DFT results

Formula & Space group & System & Theory & n$_{film}$(193 nm) & k (film, λ = 193 nm) \\
\hline
Y3InRh4O12 & Pm & gap: own, wavelength: 193, period: 100, width: 30, height: 150 & r2SCAN with the gap of VASP's r2SCAN, with independent particles & 2.05 & 1.39 \\
Pd5Au2O8 & C2/m & gap: own, wavelength: 193, period: 100, width: 30, height: 150 & r2SCAN with the gap of VASP's r2SCAN, with independent particles & 1.85 & 1.59 \\
SrFe2S3 & Pmc21 & gap: HSE06, wavelength: 193, period: 100, width: 30, height: 150 & r2SCAN with the gap of HSE06, with independent particles & 2.30 & 1.23 \\
BaBiO$_{2}$I & Pnma & gap: G0W0, wavelength: 193, period: 100, width: 30, height: 150 & r2SCAN with the gap of G0W0 from r2SCAN, with independent particles & 2.73 & 1.28 \\
La16As2O16Te3Se2 & Immm & gap: HSE06, wavelength: 193, period: 100, width: 27, height: 150 & r2SCAN+rVV10 with the gap of HSE06, with independent particles & 2.19 & 1.17 \\
KBa$_{11}$Ru$_{3}$OsH$_{24}$O$_{3}$F & Pm & gap: HSE06, wavelength: 193, period: 100, width: 30, height: 135 & r2SCAN with the gap of HSE06, with independent particles & 2.20 & 1.20 \\
bismuth tin oxide & I$\bar{4}$2d & gap: HSE06, wavelength: 193, period: 100, width: 30, height: 150 & r2SCAN with the gap of HSE06, with independent particles & 2.74 & 1.19 \\
Na$_{2}$PdS$_{2}$ & Cmc2$_{1}$ & gap: HSE06, wavelength: 193, period: 100, width: 30, height: 150 & PBEsol with the gap of HSE06, with independent particles & 1.95 & 1.53 \\
NaBi2SbO6 & Pa-3 & gap: HSE06, wavelength: 193, period: 100, width: 30, height: 150 & r2SCAN+U with the gap of HSE06, with independent particles & 2.64 & 0.90 \\
schafarzikite-type zinc antimonite & - & gap: G0W0, wavelength: 193, period: 100, width: 30, height: 150 & r2SCAN+rVV10 with the gap of G0W0 from r2SCAN, with independent particles & 2.37 & 1.16 \\
LuBiCl$_{6}$ & C2 & gap: HSE06, wavelength: 193, period: 100, width: 30, height: 150 & PBEsol with the gap of HSE06, with independent particles & 2.17 & 1.23 \\
Y2WO6 & P2/c & gap: HSE06, wavelength: 193, period: 100, width: 30, height: 150 & r2SCAN with the gap of HSE06, with independent particles & 2.38 & 1.04 \\